First-principles data

Crystal & Space group & Case & Functional & Result \\
\hline
ordered TaW₀.₅Mo₁.₅ & Amm2 & - & GGA-PBE & density of states within about 0.2 eV of the Fermi level 0.512 states/eV per atom \\
CoIr₂NiSi₄ & Pm & at 12 GPa & GGA-PBEsol & density of states within about 0.2 eV of the Fermi level 0.398 states/eV per atom \\
KSbCrO₃ & Imm2 & - & GGA-PBE & density of states within about 0.2 eV of the Fermi level 0.289 states/eV per atom; spin polarisation near the Fermi level 9.91 %; largest spin moment on one atom 3.048 μB \\
YCI & - & 2D slab, -1.2% biaxial strain in its plane & LDA & density of states within about 0.2 eV of the Fermi level 0.285 states/eV per atom; energy relative to the unstrained cell 2.869 meV/atom; mean in-plane stress, positive in tension -1.245 N/m \\
RuVO₄ & Cmmm & on the lattice of RuNbO4 & LDA & density of states within about 0.2 eV of the Fermi level 0.965 states/eV per atom; spin polarisation near the Fermi level 21.95 %; largest spin moment on one atom 0.384 μB \\
ordered FeGe₀.₅Si₀.₅ & P2₁ & at 3 GPa & GGA-PBE & density of states within about 0.2 eV of the Fermi level 0.861 states/eV per atom; spin polarisation near the Fermi level -58.40 %; largest spin moment on one atom 1.076 μB \\
Ti₃P₂S₃ & P-62m & -1% biaxial strain in the (0001) plane & r²SCAN & density of states within about 0.2 eV of the Fermi level 0.212 states/eV per atom \\
TiVMoN3 & P3m1 & - & GGA-PBE & density of states within about 0.2 eV of the Fermi level 0.507 states/eV per atom \\